Hf6VSb2 (space group P31m), neutral missing antimony atom (Va_Sb), 27-atom cell
functional: HISS
density of states within about 0.4 eV of the Fermi level: 0.577 states/eV per atom

Co2PtPdSi2 (space group P4mm), iron substituting for cobalt (Fe_Co), 12.5% Fe
functional: r²SCAN
density of states within about 0.4 eV of the Fermi level: 0.573 states/eV per atom
spin polarisation near the Fermi level: -30.75 %
net spin moment of the cell: 5.248 μB
largest spin moment on one atom: 2.665 μB

ScCuIn (space group P63/mmc), neutral missing indium atom (v_In), 36-atom cell
functional: r²SCAN
density of states within about 0.4 eV of the Fermi level: 0.598 states/eV per atom

CaZnIn (space group Pnma)
functional: GGA-PBEsol
density of states within about 0.4 eV of the Fermi level: 0.421 states/eV per atom

Ti3NSe (space group Cmcm)
functional: r²SCAN
density of states within about 0.4 eV of the Fermi level: 0.595 states/eV per atom

Li3Ag2Cu (space group Amm2)
functional: r2SCAN+SOC
density of states within about 0.4 eV of the Fermi level: 0.293 states/eV per atom

fluorite-type PtIn2, cadmium substituting for platinum (Cd_Pt), 12.5% Cd
functional: LDA (VWN)
density of states within about 0.4 eV of the Fermi level: 0.421 states/eV per atom

ordered Zr0.25Ti0.75N (space group Cmmm)
functional: GGA-PBEsol
density of states within about 0.4 eV of the Fermi level: 0.405 states/eV per atom

La2Ir4AsP3 (space group P-4m2), Ge substituting for As, 1 in 4
functional: vdW-DF
density of states within about 0.4 eV of the Fermi level: 0.493 states/eV per atom

HfTa2TiO8 (space group Cm), neutral missing tantalum atom (v_Ta) (site 1 of 2), 36-atom cell
functional: optB88-vdW
density of states within about 0.4 eV of the Fermi level: 0.155 states/eV per atom

Ag4Au4Sn (space group Imm2)
functional: GGA-PBEsol
density of states within about 0.4 eV of the Fermi level: 0.288 states/eV per atom
highest zone-centre vibration of the computed cell: 143.9 cm⁻¹
energy of mixing from Au8Sn and Ag8Sn in the I4/mmm structure: -43.59 meV/atom

SrRhAl4Si2 (space group P4/mmm), Tl substituting for Al, 1 in 16
functional: r²SCAN
density of states within about 0.4 eV of the Fermi level: 0.229 states/eV per atom

Hf8CN5 (space group Cm)
functional: LDA
density of states within about 0.4 eV of the Fermi level: 0.474 states/eV per atom

cubic ZrN
functional: HSE06
density of states within about 0.4 eV of the Fermi level: 0.264 states/eV per atom

LaSc2Ni (space group P4/mmm)
functional: AM05
density of states within about 0.4 eV of the Fermi level: 1.205 states/eV per atom

Nb2SiC (space group P63/mmc)
functional: WC
density of states within about 0.4 eV of the Fermi level: 0.373 states/eV per atom

RuIr3 (space group C2/m), indium substituting for iridium (In_Ir) (site 3 of 3), 1 in 24
functional: HSE06
density of states within about 0.4 eV of the Fermi level: 0.647 states/eV per atom

Sc4Ni3In (space group C2/m)
functional: vdW-DF2
density of states within about 0.4 eV of the Fermi level: 0.755 states/eV per atom

YFe2Ge2 (space group I4/mmm), arsenic substituting for germanium (As_Ge), 10% As
functional: MS-PBEl
density of states within about 0.4 eV of the Fermi level: 0.558 states/eV per atom
spin polarisation near the Fermi level: -33.07 %
largest spin moment on one atom: 1.046 μB

Ca2Ir2O7 (space group I41/amd), nitrogen substituting for oxygen (N_O) (next to 2 Ir), 1 in 28
functional: HSE12
density of states within about 0.4 eV of the Fermi level: 0.136 states/eV per atom

Ca4ZnAl (space group P4/mmm), neutral aluminum-on-zinc antisite (Al_Zn), 24-atom cell
functional: mBEEF
density of states within about 0.4 eV of the Fermi level: 0.643 states/eV per atom

AuInSn (space group P42/mmc), Al substituting for Sn, 1 in 8
functional: r2SCAN-L
density of states within about 0.4 eV of the Fermi level: 0.360 states/eV per atom

MgHfAs2 (space group R3m), selenium substituting for arsenic (Se_As) (site 1 of 2), 1 in 32
functional: MS1
density of states within about 0.4 eV of the Fermi level: 0.235 states/eV per atom

super-Cmcm InSb
functional: r2SCAN-L
density of states within about 0.4 eV of the Fermi level: 0.331 states/eV per atom

Cs2ZnF5 (space group P4/mmm), neutral missing fluorine atom (v_F) (6-fold site), 32-atom cell
functional: HSE06
density of states within about 0.4 eV of the Fermi level: 0.371 states/eV per atom

Rb2AcOsO6 (space group Fm-3m), chlorine substituting for oxygen (Cl_O), 16.7% Cl
functional: r²SCAN
density of states within about 0.4 eV of the Fermi level: 0.658 states/eV per atom

V6WGe (space group Amm2), neutral missing vanadium atom (Va_V) (site 1 of 4), 32-atom cell
functional: HSE06
density of states within about 0.4 eV of the Fermi level: 0.627 states/eV per atom

LaRh6Sn4 (space group P-6m2), Pb substituting for Sn (9-fold site), 1 in 12
functional: HSE06
density of states within about 0.4 eV of the Fermi level: 0.321 states/eV per atom

ZrTaSe4 (space group P-3m1), bismuth substituting for selenium (Bi_Se) (next to 3 Ta), 1 in 16
functional: vdW-DF3-opt1
density of states within about 0.4 eV of the Fermi level: 0.398 states/eV per atom

Pt5Ni3Si8 (space group Pm), neutral missing silicon atom (v_Si) (site 6 of 8), 32-atom cell
functional: GGA-PBEsol
density of states within about 0.4 eV of the Fermi level: 0.261 states/eV per atom

TiMo2Al2 (space group P4/mbm), neutral missing titanium atom (v_Ti), 30-atom cell
functional: r²SCAN
density of states within about 0.4 eV of the Fermi level: 0.449 states/eV per atom

HfTiCu3 (space group P4/nmm)
functional: OFR2
density of states within about 0.4 eV of the Fermi level: 0.484 states/eV per atom